We ran r2SCAN on β-TaLi₃O₄ (space group C2/c, #15) (pressure: 2.5 GPa) and found that its maximum first-shell bond length around oxygen is 2.196 angstrom and its (V − V0)/V0 is -2.233 %.

When Nb₂O₅ (space group Pmma, #51) is calculated with r2SCAN, the maximum first-shell bond length around oxygen is 2.137 angstrom.

We ran r2SCAN+D3(BJ) on C₁₂H₈O₄S₄ (space group C222₁, #20) and found that its maximum first-shell bond length around oxygen is 1.449 angstrom.

When Zn₂CuP₂O₈ (space group P-1, #2) (biaxially strained by -3.6% in the (100) plane) is calculated with HSE06, the maximum first-shell bond length around oxygen is 1.549 angstrom and the εzz (z normal to the (100) plane) is 2.470 %.

When AgRhP₂O₈ (space group C2/m, #12) (biaxially strained by +2% in the (001) plane) is calculated with r2SCAN, the maximum first-shell bond length around oxygen is 1.569 angstrom and the εzz (z normal to the (001) plane) is -1.740 %.

We ran HSE06+D3 on C₆H₁₀N₂O₄ (space group Ibam, #72) (pressure: 2 GPa) and found that its maximum first-shell bond length around oxygen is 1.264 angstrom and its (V − V0)/V0 is -6.131 %.

When CO₂-III (pressure: 6 GPa) is calculated with HSE06+D3, the maximum first-shell bond length around oxygen is 1.159 angstrom and the (V − V0)/V0 is -26.53 %.

We ran PBEsol on RuGd₃O₇ (space group Cmcm, #63) (biaxially strained by -1.5% in the (010) plane) and found that its maximum first-shell bond length around oxygen is 2.292 angstrom and its εzz (z normal to the (010) plane) is 1.442 %.

We ran HSE06 on Zn₄Si₃GeO₁₂ (space group P-1, #2) and found that its maximum first-shell bond length around oxygen is 2.167 angstrom.

We ran HSE06+D3 on C4H6O2S2 (space group P-1) (at 3 GPa) and found that its maximum first-shell bond length around oxygen is 1.232 angstrom and its (V − V0)/V0 is -15.06 %.

When Co2PdSiO4 (space group Fmm2) is calculated with r2SCAN, the maximum first-shell bond length around oxygen is 1.640 angstrom.

We ran r2SCAN on RuSrO₃ (space group Pnma, #62) and found that its maximum first-shell bond length around oxygen is 1.989 angstrom.

When CaPbSn2O6 (space group Pmm2) (at 6 GPa) is calculated with r2SCAN, the maximum first-shell bond length around oxygen is 2.076 angstrom and the (V − V0)/V0 is -3.651 %.

We ran r2SCAN on Sr₂TeSeV₄O₁₆ (space group C2/m, #12) (under uniaxial strain of +0.5% in the [100] direction) and found that its maximum first-shell bond length around oxygen is 1.764 angstrom and its mean transverse strain ε_trans is -0.051 %.

When Ruddlesden-Popper Ti₂Ca₃O₇ (biaxially strained by -0.75% in the (001) plane) is calculated with r2SCAN, the maximum first-shell bond length around oxygen is 2.007 angstrom and the εzz (z normal to the (001) plane) is 0.714 %.

When CuNCO (space group P2₁/m, #11) (biaxially strained by -0.75% in the (001) plane) is calculated with HSE06+D3, the maximum first-shell bond length around oxygen is 1.179 angstrom and the εzz (z normal to the (001) plane) is 0.786 %.

When NO₂ (space group P-1, #2) is calculated with HSE06+D3, the maximum first-shell bond length around oxygen is 1.189 angstrom.

We ran HSE06 on Sc2O3 (space group Pbca) and found that its maximum first-shell bond length around oxygen is 2.207 angstrom.

We ran r2SCAN+D3(BJ) on C₄H₈N₁₀O₈ (space group P-1, #2) (pressure: 4.5 GPa) and found that its maximum first-shell bond length around oxygen is 1.345 angstrom and its (V − V0)/V0 is -13.58 %.

When SnSb₂O₆ (space group C2/c, #15) (biaxially strained by -1.6% in the (001) plane) is calculated with r2SCAN, the maximum first-shell bond length around oxygen is 2.085 angstrom and the εzz (z normal to the (001) plane) is 1.162 %.

When MoO3 (space group Cmcm) (-1% uniaxial strain along [100]) is calculated with r2SCAN+rVV10, the maximum first-shell bond length around oxygen is 1.937 angstrom and the mean transverse strain ε_trans is 0.204 %.

We ran r2SCAN on CuK₂C₂O₆ (space group Fdd2, #43) (pressure: 3 GPa) and found that its maximum first-shell bond length around oxygen is 1.308 angstrom and its (V − V0)/V0 is -7.981 %.

We ran HSE06 on TiZrK₂O₆ (space group Cm, #8) (under uniaxial strain of -0.8% in the [100] direction) and found that its maximum first-shell bond length around oxygen is 2.112 angstrom and its mean transverse strain ε_trans is 0.225 %.

We ran r2SCAN+D3(BJ) on O (space group C2/m, #12) (pressure: 4.5 GPa) and found that its maximum first-shell bond length around oxygen is 1.220 angstrom and its (V − V0)/V0 is -14.29 %.